Calculated properties

Compound & Space group & Functional & Remark & Result \\
\hline
Rb2CeBr6 & Fm-3m & r2SCAN+rVV10 & - & crystal density 4.13 g cm⁻³; energy relative to competing phases 6 meV/atom; cohesive energy (E$_{coh}$) 3.58 eV atom⁻¹ \\
ILuO & P4/nmm, #129 & r2SCAN+rVV10 & without LO-TO splitting & highest Γ-point phonon frequency 549 cm-1 \\
Al$_3$CuMg$_2$ & P6$_3$/mmc, #194 & r2SCAN & - & V/N 16.8 Å3/atom \\
Ba2SrAsN & Cmcm & a calculation of effective masses (r2SCAN on HSE06's structure, without spin-orbit coupling) & - & smallest principal effective mass of holes 0.19 mₑ; m$_h$* along the heaviest direction 0.63 mₑ; energy separation to the next band at the valence band maximum 0.20 eV; smallest splitting between the lowest and next conduction bands near the conduction band minimum 0.10 eV; smallest separation ΔE$_{min}$ to the next band for near-edge hole states 0.14 eV; average effective mass of the heavier carrier (r2SCAN) 0.40 mₑ \\
WTeO6 & R-3 & r2SCAN & without LO-TO splitting & highest Γ-point phonon frequency 974 cm-1 \\
ClTe$_2$ & Cmcm, #63 & an independent-particle absorption spectrum (r2SCAN+D4, shifted to HSE06's gap) & by direct transitions alone, 0.11 eV above the indirect gap & optical absorption edge taken at α = 1 μm⁻¹ 0.55 eV \\
K2Zn(CO3)2 & R-3m & HSE06 & - & calculated minimum direct band gap 5.05 eV \\
HLiPd & P4/mmm, #123 & r2SCAN & - & logarithmically averaged phonon energy ħω_log 46.9 meV; twice the first moment of the Eliashberg function α²F(ω) in r2SCAN 1971 meV² \\